Computed values

amorphous In-Ga-Zn oxide (In:Ga:Zn = 3:1:1), O atom (bonded to 2 In and 1 Ga; 3.04 Å from the defect) at an O vacancy holding one H (charge -1; as H on metal; the missing O was bonded to 2 In and 2 Zn; nearest metals Zn at 2.0 Å, In at 2.3 Å, In at 2.4 Å, Ga at 2.5 Å and Zn at 2.6 Å) by HSE06 on r²SCAN geometries (remark: such values missed their lab check; a learned potential made the glass; it may ionize in a larger cell; metals trap two of the electrons, and in HSE06 such forms are almost never as stable as charge +1) => quadrupole coupling C_Q of ¹⁷O 3.41 MHz
C-for-S substitution in a freestanding 1T-phase SnS2 monolayer by r²SCAN+rVV10 + SOC (remark: such values missed their lab check) => transition level above valence band (0/-1) 1.37 eV, transition level below conduction band (0/-1) 0.59 eV, transition level relative to the vacuum level (0/-1) -5.75 eV
amorphous SiO2 bearing 4.1 fluorine atoms per square nanometer, reaction F* + SiMe3(NMe2) → NMe2* + SiMe3F (SiMe3(NMe2) = (dimethylamino)trimethylsilane), lateral cell area 1.45 nm², under 10 Pa of gas by transition-state theory on r²SCAN+rVV10 (remark: this method missed its lab check on sticking probabilities; one patch of a glass that a learned potential made; the slab has a lower form; with estimated vibrations) => log10 of the prefactor of the reaction from the adsorbed state in s⁻¹ (250 °C) 10.4, log10 of the rate constant of the reaction from the adsorbed state in s⁻¹ (250 °C) -0.4
*CH3C(CH2)CH3 → *CH3C(CH)CH3 + *H over Ir(111) by rev-vdW-DF2 (remark: this method missed its lab check) => activation barrier from the adsorbed reactant 0.25 eV, energy of the transition state relative to the gas-phase reactant -1.05 eV
Ru-for-Al substitution at the Σ5 (310)[001] symmetric tilt grain boundary in IrAl of CsCl type, 1 solute atom per 0.85 nm² by r²SCAN (remark: not checked against measurements) => Rice-Wang change in the work of separation per solute atom (negative if embrittling) (solute at its most stable site on either fracture surface) 0.80 eV, change in the work of separation per area (solute at its most stable site on either fracture surface) 0.15 J/m², free-surface segregation energy from a substitutional site in bulk IrAl (negative if bound) (solute at its most stable site on either fracture surface) -0.83 eV
gaseous CaI2, name: calcium diiodide by ωB97M-V without VV10//ωB97X-D3(BJ) (remark: not checked against measurements) => mean static electronic polarizability 15.5 Å³
stepped Mo(321) with one Mo atom at a depth of 0.7 Å replaced by Pt by rev-vdW-DF2 => height of Pt above the clean surface's top atoms -0.78 Å, displacement of Pt from the lattice site 0.05 Å, distance from Pt to the nearest Mo 2.64 Å, Bader charge of Pt -1.12 e, largest displacement of a host atom 0.09 Å
clean Cu(111), reaction ethanedithiol → C2H5S2* + H* (by S-H scission; ethanedithiol = 1,2-ethanedithiol), slab cell with a surface area of 0.88 nm² by r²SCAN+rVV10 => Bader charge of the reacting Cu atom at the transition state 0.14 e, Bader charge of the reacting S atom at the transition state -0.25 e, Bader charge of the reacting H atom at the transition state -0.06 e
polar o-ZrO2 co-doped on the cation sublattice with Gd (3.12%) and Ta (3.12%), cell relaxed to zero stress, single Zr30GdTaO64 SQS, all units switched together through Pbcm, oxygen penetrating the cation planes by r²SCAN+rVV10 => mean travel of the anions relative to the cations 0.697 Å, effective charge of an anion over its travel -2.02 e
gaseous TeOF2, name: difluorooxotellurium by r²SCAN-D4//ωB97X-D3(BJ) (remark: this method's mean absolute error is over its lab check's limit) => adiabatic electron affinity 2.10 eV
reaction HOCH2CH2OH(g) → 2 CH2OH(g), parent molecule: ethylene glycol by ωB97M-V//ωB97X-D3(BJ) (remark: not checked against measurements) => bond dissociation energy at 0 K 3.57 eV
Si-H bond cleavage in Si(GeH3)F2-H (SiGe cluster model) by aqueous HF2⁻, 3 additional explicit water molecules, 1 M etchant, associative mechanism by B3LYP-D4/C-PCM (remark: this method missed its lab check) => Gibbs energy rise at 25 °C (between the two points that set ωB97M-V's barrier) 40.0 kJ/mol